Simulation summary

- cubic VFeCoGa (space group F-43m), uniaxially strained by +1.6% along [001]: SevenNet-l3i5 (machine-learned potential) ΔE vs. the undeformed cell 0.387 meV atom⁻¹, axial stress under uniaxial loading (tensile positive) 0.648 GPa
- monoclinic Ga2Se3, +1% strain along [010], no Poisson relaxation: PBEsol ΔE vs. the undeformed cell 0.261 meV atom⁻¹, axial stress under uniaxial loading (tensile positive) 0.541 GPa
- Tl2WBr6 (space group Fm-3m), -3% biaxial strain in the (111) plane, other dimensions held: PET-OMat-S (machine-learned potential) ΔE vs. the undeformed cell 6.711 meV atom⁻¹, mean in-plane stress (negative in compression) -1.193 GPa
- Cu4Sb4Se3STe4 (space group Pm), -2% biaxial strain in the (001) plane: rev-vdW-DF2 ΔE vs. the undeformed cell 6.529 meV atom⁻¹, mean in-plane stress (negative in compression) -2.035 GPa
- tetragonal Ta5Pd2 (space group I4/mmm), +3.6% strain along [100], no Poisson relaxation: PBEsol (remark: doubtful) ΔE vs. the undeformed cell 18.70 meV atom⁻¹
- monoclinic In5GaAs2Sb4 (space group Cm), -0.5% (010) biaxial strain: optPBE-vdW ΔE vs. the undeformed cell 0.410 meV atom⁻¹, mean in-plane stress (negative in compression) -0.369 GPa
- tetragonal CsK2AsO4 (space group I-42m), uniaxially strained by +0.5% along [110]: r2SCAN ΔE vs. the undeformed cell 0.014 meV atom⁻¹, axial stress under uniaxial loading (tensile positive) 0.076 GPa
- rhombohedral Sn2Ge3SSe4 (space group R3m), (10-10) plane strained biaxially by +2.4%, remaining dimensions unchanged: PBEsol ΔE vs. the undeformed cell 8.296 meV atom⁻¹, mean in-plane stress (negative in compression) 2.342 GPa
- wurtzite-stannite MgCu2SiS4, +0.75% (100) biaxial strain: MACE-MPA-0+D3(BJ) (machine-learned potential) ΔE vs. the undeformed cell 0.699 meV atom⁻¹, mean in-plane stress (negative in compression) 0.808 GPa
- rhombohedral HgCd3Zn4Te8 (space group R3m), [0001], [1-100] shear strain component = +1.2%: MACE-MPA-0 (machine-learned potential) ΔE vs. the undeformed cell 0.194 meV atom⁻¹, shear stress 0.157 GPa
- rhombohedral BaBi2Al2O7 (space group R32), uniaxially strained by -2% along [0001]: r²SCAN-L ΔE vs. the undeformed cell 1.765 meV atom⁻¹, axial stress under uniaxial loading (tensile positive) -1.360 GPa
- orthorhombic La2Cu2O5 (space group Pbam), -1.6% (100) biaxial strain: PET-MAD-S 1.6 (machine-learned potential) ΔE vs. the undeformed cell 4.544 meV atom⁻¹, mean in-plane stress (negative in compression) -3.671 GPa